Calculated properties

rVV10 predicts that triclinic C₁₀H₅ClF₂As₂OS [P1̄, no. 2] has a heat of formation of -0.18 eV/atom.
PBEsol predicts that Zr4TaN4 [I4/m] (+1% biaxial strain in the (001) plane) has an atomic volume of 12.9 A^3/atom.
PET-OMat-S (machine-learned potential) predicts that monoclinic Ni₂AuAgIn₄ intermetallic [P2/m, no. 10] has a softest optical mode frequency at q = 0 (negative if unstable) of 45.15 cm^-1.
HSE06 gives cubic rubidium calcium lead bromide Rb₂CaPbBr₆ [Fm3̄m, no. 225] a mass per unit volume of 3.744 g/cm3, an average distance from each atom to its closest neighbor of 3.126 Å, an a-axis lattice constant of 11.68 Å and an average distance from the Rb site to its 12 nearest neighbors of 4.129 Å.
MS2 predicts that tetragonal barium calcium selenide Ba₃CaSe₄ [P4/mmm, no. 123] (remark: doubtful: it includes the strain energy of another functional's geometry) has a heat of formation of -2.12 eV/atom.
HSE12 gives Co2Sn3Pb [Fmm2] (on the lattice of Rh2Sn3Pb) a calculated band-gap energy of 0.00 eV.
SevenNet-l3i5+D3(BJ) (machine-learned potential) predicts that cubic Cd₄Ga₆O₁₂S [I4̄3m, no. 217] has a softest optical mode frequency at q = 0 (negative if unstable) of 63.39 cm^-1.
r²SCAN predicts that HfZrCu2Ga2 [P-6m2] has an atomic volume of 16.2 A^3/atom.